{"compound": "rhombohedral NiCoFe3", "space_group": "R3m, no. 160", "system": "(11-20) surface plane, 6.1 Å slab", "method": "r²SCAN", "remark": "not the ground state; doubtful: it includes the strain energy of another functional's geometry", "E_surf [J/m^2]": 2.2}
{"compound": "trigonal NiPdCo2", "space_group": "P3m1, no. 156", "method": "GGA-PBEsol", "spin polarization near EF [%]": -59.36, "highest spin magnetic moment among all atomic sites [μB]": 1.818}